| crystal | case | method | Sn–Ge distance for the bond formed in the reaction, in the product [Å] | H–Ge distance for the bond formed in the reaction, in the product [Å] |
|---|---|---|---|---|
| otherwise Cl-passivated Ge(001)-2×1 surface | reaction SnH4(g) → SnH3* + H* (dissociative adsorption) at the two atoms of one dimer (bare Ge and bare Ge), surface supercell of 2.56 nm² | r2SCAN+rVV10 | 2.64 | 1.53 |